First-principles data

1. MgCo6Ge6 (magnesium cobalt germanide) in P6/mmm, r2SCAN-optimized geometry: hybrid DFT (HSE06) product ρλ of resistivity and mean free path (constant mean free path, along a) 48.9 ×10⁻¹⁶ Ω m², product ρλ of resistivity and mean free path (constant mean free path, along c) 7.48 ×10⁻¹⁶ Ω m², product ρλ of resistivity and mean free path (constant mean free path, from the conductivity's mean over directions) 17.2 ×10⁻¹⁶ Ω m²
2. LiCu2Si (lithium copper silicide) in Fm-3m: LAK (remark: not checked against measurements) product ρλ of resistivity and mean free path (constant mean free path) 9.17 ×10⁻¹⁶ Ω m²
3. intermetallic PdPb2 in I4/mcm, r2SCAN-optimized geometry: LAK product ρλ of resistivity and mean free path (constant mean free path, along a) 11.9 ×10⁻¹⁶ Ω m², product ρλ of resistivity and mean free path (constant mean free path, along c) 13.3 ×10⁻¹⁶ Ω m², product ρλ of resistivity and mean free path (constant mean free path, from the conductivity's mean over directions) 12.3 ×10⁻¹⁶ Ω m²
4. La3Pd4Si4 in Immm, r2SCAN structure, axes a < b < c: DFT (PBEsol) product ρλ of resistivity and mean free path (constant mean free path, along a) 12.4 ×10⁻¹⁶ Ω m², product ρλ of resistivity and mean free path (constant mean free path, along b) 16.2 ×10⁻¹⁶ Ω m², product ρλ of resistivity and mean free path (constant mean free path, along c) 23.0 ×10⁻¹⁶ Ω m², product ρλ of resistivity and mean free path (constant mean free path, from the conductivity's mean over directions) 16.1 ×10⁻¹⁶ Ω m²
5. Li in Fm-3m, r2SCAN structure: LAK product ρλ of resistivity and mean free path (constant mean free path) 9.65 ×10⁻¹⁶ Ω m²
6. Mo5Ge3 (molybdenum germanide) in I4/mcm, r2SCAN-optimized geometry: hybrid DFT (HSE06) product ρλ of resistivity and mean free path (constant mean free path, along a) 19.5 ×10⁻¹⁶ Ω m², product ρλ of resistivity and mean free path (constant mean free path, along c) 15.5 ×10⁻¹⁶ Ω m², product ρλ of resistivity and mean free path (constant mean free path, from the conductivity's mean over directions) 17.9 ×10⁻¹⁶ Ω m²
7. SrAu2In2 in Pnma, r2SCAN structure, axes b < a < c: r2SCAN+SOC product ρλ of resistivity and mean free path (constant mean free path, along a) 30.7 ×10⁻¹⁶ Ω m², product ρλ of resistivity and mean free path (constant mean free path, along b) 14.4 ×10⁻¹⁶ Ω m², product ρλ of resistivity and mean free path (constant mean free path, along c) 33.7 ×10⁻¹⁶ Ω m², product ρλ of resistivity and mean free path (constant mean free path, from the conductivity's mean over directions) 22.8 ×10⁻¹⁶ Ω m²
8. CaIr2Ge2 (calcium iridium germanide) in I4/mmm, r2SCAN-optimized geometry: DFT (PBEsol) product ρλ of resistivity and mean free path (constant mean free path, along a) 22.9 ×10⁻¹⁶ Ω m², product ρλ of resistivity and mean free path (constant mean free path, along c) 13.9 ×10⁻¹⁶ Ω m², product ρλ of resistivity and mean free path (constant mean free path, from the conductivity's mean over directions) 18.9 ×10⁻¹⁶ Ω m²
9. Sb in Pm-3m, r2SCAN structure: hybrid DFT (HSE06) (remark: without dispersion, so weakly bound layers or chains may lie too far apart; the lattice has imaginary phonons at 295 K in one or more functionals) product ρλ of resistivity and mean free path (constant mean free path) 7.13 ×10⁻¹⁶ Ω m²
10. ScCu2Si2 (scandium copper silicide) in I4/mmm, r2SCAN-optimized geometry: DFT (r2SCAN) product ρλ of resistivity and mean free path (constant mean free path, along a) 18.3 ×10⁻¹⁶ Ω m², product ρλ of resistivity and mean free path (constant mean free path, along c) 18.5 ×10⁻¹⁶ Ω m², product ρλ of resistivity and mean free path (constant mean free path, from the conductivity's mean over directions) 18.4 ×10⁻¹⁶ Ω m²
11. SrPt2As2 (strontium platinum arsenide) in P2_1/c, crystal structure from r²SCAN, cell edges b, c, a in order of increasing length: hybrid DFT (HSE06) product ρλ of resistivity and mean free path (constant mean free path, from the conductivity's mean over directions) 21.8 ×10⁻¹⁶ Ω m²
12. intermetallic Sc3MgRu2 in P4/mmm: hybrid DFT (HSE06) (remark: not checked against measurements) product ρλ of resistivity and mean free path (constant mean free path, along a) 13.0 ×10⁻¹⁶ Ω m², product ρλ of resistivity and mean free path (constant mean free path, along c) 11.5 ×10⁻¹⁶ Ω m², product ρλ of resistivity and mean free path (constant mean free path, averaged over directions) 12.5 ×10⁻¹⁶ Ω m²
13. intermetallic MoZn7 in Fm-3m, r2SCAN-optimized geometry: LAK product ρλ of resistivity and mean free path (constant mean free path) 15.5 ×10⁻¹⁶ Ω m²
14. hcp Hf, r2SCAN-optimized geometry: DFT (r2SCAN) product ρλ of resistivity and mean free path (constant mean free path, along a) 15.1 ×10⁻¹⁶ Ω m², product ρλ of resistivity and mean free path (constant mean free path, along c) 12.3 ×10⁻¹⁶ Ω m², product ρλ of resistivity and mean free path (constant mean free path, from the conductivity's mean over directions) 14.0 ×10⁻¹⁶ Ω m²
15. LaNiSi2 (lanthanum nickel silicide) in Cmcm, r2SCAN cell and atomic positions, with b > a > c: hybrid DFT (HSE06) product ρλ of resistivity and mean free path (constant mean free path, along a) 14.9 ×10⁻¹⁶ Ω m², product ρλ of resistivity and mean free path (constant mean free path, along b) 21.7 ×10⁻¹⁶ Ω m², product ρλ of resistivity and mean free path (constant mean free path, along c) 12.0 ×10⁻¹⁶ Ω m², product ρλ of resistivity and mean free path (constant mean free path, from the conductivity's mean over directions) 15.3 ×10⁻¹⁶ Ω m²
16. ZrBi2 in Pnnm, r2SCAN structure, axes c < a < b: DFT (r2SCAN) (remark: without dispersion, so weakly bound layers or chains may lie too far apart) product ρλ of resistivity and mean free path (constant mean free path, along a) 140 ×10⁻¹⁶ Ω m², product ρλ of resistivity and mean free path (constant mean free path, along b) 60.9 ×10⁻¹⁶ Ω m², product ρλ of resistivity and mean free path (constant mean free path, along c) 77.4 ×10⁻¹⁶ Ω m², product ρλ of resistivity and mean free path (constant mean free path, from the conductivity's mean over directions) 82.3 ×10⁻¹⁶ Ω m²
17. Rb3Cu8S6 (rubidium copper sulfide) in C2/m, crystal structure from r²SCAN, cell edges b, c, a in order of increasing length: hybrid DFT (HSE06) product ρλ of resistivity and mean free path (constant mean free path, from the conductivity's mean over directions) 51.0 ×10⁻¹⁶ Ω m²
18. intermetallic YPd2Ga in Pnma, r2SCAN-relaxed structure, c < b < a: LAK product ρλ of resistivity and mean free path (constant mean free path, along a) 21.3 ×10⁻¹⁶ Ω m², product ρλ of resistivity and mean free path (constant mean free path, along b) 11.3 ×10⁻¹⁶ Ω m², product ρλ of resistivity and mean free path (constant mean free path, along c) 22.6 ×10⁻¹⁶ Ω m², product ρλ of resistivity and mean free path (constant mean free path, from the conductivity's mean over directions) 16.7 ×10⁻¹⁶ Ω m²
19. intermetallic Hf2Ni2Sn in P4/mbm: DFT (r2SCAN) (remark: not checked against measurements; the phonons aren't converged; the lattice has imaginary phonons at 295 K in one or more functionals) product ρλ of resistivity and mean free path (constant mean free path, along a) 39.1 ×10⁻¹⁶ Ω m², product ρλ of resistivity and mean free path (constant mean free path, along c) 8.01 ×10⁻¹⁶ Ω m², product ρλ of resistivity and mean free path (constant mean free path, averaged over directions) 17.0 ×10⁻¹⁶ Ω m²
20. CaNi2P2 (calcium nickel phosphide) in I4/mmm, r2SCAN-optimized geometry: DFT (PBEsol) product ρλ of resistivity and mean free path (constant mean free path, along a) 13.8 ×10⁻¹⁶ Ω m², product ρλ of resistivity and mean free path (constant mean free path, along c) 9.96 ×10⁻¹⁶ Ω m², product ρλ of resistivity and mean free path (constant mean free path, from the conductivity's mean over directions) 12.2 ×10⁻¹⁶ Ω m²
21. Sc3P2 (scandium phosphide) in Pnma, at the r2SCAN equilibrium geometry, lattice constants ordered b < a < c: DFT (r2SCAN) product ρλ of resistivity and mean free path (constant mean free path, along a) 53.8 ×10⁻¹⁶ Ω m², product ρλ of resistivity and mean free path (constant mean free path, along b) 16.6 ×10⁻¹⁶ Ω m², product ρλ of resistivity and mean free path (constant mean free path, along c) 61.7 ×10⁻¹⁶ Ω m², product ρλ of resistivity and mean free path (constant mean free path, from the conductivity's mean over directions) 31.6 ×10⁻¹⁶ Ω m²
22. MoSi2-type Zr2Pd in I4/mmm, r2SCAN structure: DFT (r2SCAN) product ρλ of resistivity and mean free path (constant mean free path, along a) 12.2 ×10⁻¹⁶ Ω m², product ρλ of resistivity and mean free path (constant mean free path, along c) 13.9 ×10⁻¹⁶ Ω m², product ρλ of resistivity and mean free path (constant mean free path, from the conductivity's mean over directions) 12.7 ×10⁻¹⁶ Ω m²
23. Nb5Si3 (niobium silicide) in I4/mcm, r2SCAN-optimized geometry: DFT (PBEsol) product ρλ of resistivity and mean free path (constant mean free path, along a) 18.7 ×10⁻¹⁶ Ω m², product ρλ of resistivity and mean free path (constant mean free path, along c) 16.4 ×10⁻¹⁶ Ω m², product ρλ of resistivity and mean free path (constant mean free path, from the conductivity's mean over directions) 17.9 ×10⁻¹⁶ Ω m²
24. intermetallic K2Mg5Sn3 in I4/mmm, r2SCAN-optimized geometry: hybrid DFT (HSE06) product ρλ of resistivity and mean free path (constant mean free path, along a) 61.2 ×10⁻¹⁶ Ω m², product ρλ of resistivity and mean free path (constant mean free path, along c) 484 ×10⁻¹⁶ Ω m², product ρλ of resistivity and mean free path (constant mean free path, from the conductivity's mean over directions) 86.4 ×10⁻¹⁶ Ω m²